Calculated properties

Task: estimate the PBEsol result for Pb substituting for W in Ta2WMoN4 (P-6m2) (1 in 4).
Answer: density of states within about 0.4 eV of the Fermi level 0.396 states/eV per atom

Task: estimate the SCAN result for hexagonal Au5Sr (P6/mmm).
Answer: density of states within about 0.4 eV of the Fermi level 0.326 states/eV per atom

Q: What does r²SCAN give for tetragonal PbK (P4/mmm)?
A: The density of states within about 0.4 eV of the Fermi level is 0.662 states/eV per atom.

Task: estimate the PBEsol result for a neutral Ta-on-Fe antisite in TaFe2 (Fd-3m) (24-atom cell).
Answer: density of states within about 0.4 eV of the Fermi level 1.276 states/eV per atom, spin polarisation near the Fermi level -8.69 % and largest spin moment on one atom 1.053 μB